DFT results

[PBEsol] CuSe (space group C2/m): electronic density of states near the Fermi level (within about 0.2 eV) = 0.414 states/eV per atom, mean carrier speed at the Fermi energy = 5.437 10⁵ m/s
[PBEsol] cubic Ca2NbIrO6 (space group Fm-3m) (remark: doubtful): electron effective mass m* = 0.85 mₑ
[PBEsol] rhombohedral Sr8Ir4CoPd3 (space group R3m): volume = 31.7 A^3/atom
[HSE06] hexagonal CsRbLa2O4 (space group P-6m2), ε_[1-100] = -1%, uniaxial: computed band gap = 4.40 eV
[HSE06+D3(BJ)] monoclinic C6H2Cl2Te4 (space group P21/c) (remark: doubtful): computed band gap = 0.55 eV
[SCAN] cubic SrVS3 (space group Pm-3m), at the lattice parameters of SrSiS3: electronic density of states near the Fermi level (within about 0.2 eV) = 0.658 states/eV per atom, spin polarization near the Fermi level = 81.29 %, largest atomic spin magnetic moment = 1.118 Bohr magnetons
[SevenNet-l3i5 (machine-learned potential)] orthorhombic HgZnSeTe (space group Pmn21): volume = 29.8 A^3/atom
[LDA (VWN)] tetragonal YFe2Ge2 (space group I4/mmm), (001) biaxial strain, ε = +0.75%: net magnetization = 0.06 μB/atom
[PET-MAD-S 1.6 (machine-learned potential)] hexagonal Ta4Ti3 (space group P6/mmm): lowest zone-center optical phonon frequency (negative if imaginary) = 74.22 cm⁻¹
[rev-vdW-DF2] trigonal Nb2Mo2SeTe7 (space group P3m1): volume = 25.3 A^3/atom
[LDA] hexagonal HgZnTe2 (space group P63mc): volume = 30.5 A^3/atom
[HSE06+BSE] tetragonal SrPbMo2O8 (space group I-4) (remark: doubtful: the k-points may have missed a band edge, or a crossing of bands): ground-state direct-exciton binding energy = 1.161 eV